DFT (r2SCAN) run on WRu3 intermetallic [I4/mmm] finished: formation energy per atom = 0.01 eV per atom
DFT (r2SCAN) run on TiPt7 intermetallic [I4/mmm] finished: formation energy per atom = -0.51 eV per atom
r²SCAN+rVV10 run on CsZnSbSe3 [P21/m] finished: Cs 5p orbital occupancy per atom = 6.0, cesium 5p band centre (filled states only, valence band top at zero) = -8.40 eV, Zn 3d orbital occupancy per atom = 10, zinc 3d band centre (filled states only, valence band top at zero) = -6.51 eV, Sb 5s orbital occupancy per atom = 1.9, antimony 5s band centre (filled states only, valence band top at zero) = -7.90 eV
DFT (r2SCAN) run on LaZnAl intermetallic [C2/m] finished: volume = 23.1 Å³ per atom
DFT (r2SCAN) run on CeRuAl intermetallic [Pnma] finished: density of states at the Fermi level = 0.88 per eV per atom
DFT (r2SCAN) run on ScHf4Rh5 intermetallic [P4/mmm] finished: CIELAB lightness L* = 66, a* coordinate in CIELAB color space = 15, CIELAB b* = 6, metric chroma C*_ab = 16
r²SCAN shifted to the HSE06 gap run on Ba2ScHO3 [P4/nmm] finished: RI at 589 nm (polarization ⊥ c) = 1.99, refractive index along the c axis at 589 nm = 2.02
r²SCAN+rVV10 run on C8H10FNO4 [C2] finished: C 2p orbital occupancy per atom = 2.5, carbon 2p band centre (filled states only, valence band top at zero) = -4.77 eV, H 1s orbital occupancy per atom = 0.6, hydrogen 1s band centre (filled states only, valence band top at zero) = -5.88 eV, O 2p orbital occupancy per atom = 4.7, oxygen 2p band centre (filled states only, valence band top at zero) = -3.06 eV